Calculated properties

According to transition-state theory on r2SCAN+rVV10 (no better than guessing on published processes), the initial uptake of bis(acetylacetonato)dicarbonylruthenium after the inhibitor aniline (100 Pa; a layer with a one-molecule gap in each cell wherever it stays) on clean Ru(0001) vs. amorphous SiO₂ with 4.1 OH/nm² (gas-phase precursor at a pressure of 10 Pa) (remark: this method missed its lab check on sticking probabilities; first steps on ideal surfaces, not a film's selectivity; one patch of a glass that a learned potential made; the slab has a lower form; this approach missed its lab check on selectivity; uptake on Ru(0001) may be too high; uptake on SiO2 is rough) has a decadic logarithm of the uptake rate ratio r(Ru(0001))/r(SiO₂) at 250 °C of 11.9 and a decadic logarithm of the uptake rate ratio r(Ru(0001))/r(SiO₂) at 350 °C of 10.4.